- clean monoclinic ZrO₂(1̄11) slab, surface O atom (bonded to 2 Zr, and to Si of the adsorbate; 0.2 Å above the adsorbate-free surface's top heavy atom) beside the adsorbed product of the step SiMe3(NMe2) → SiMe3* + NMe2*, coverage 0.75 × 10¹⁴ cm⁻²: r2SCAN+rVV10 (remark: the product may have lower forms) shortest O-Zr bond distance 2.19 Å, longest O–Zr bond length 2.23 Å, O–Si bond length to the adsorbate 1.66 Å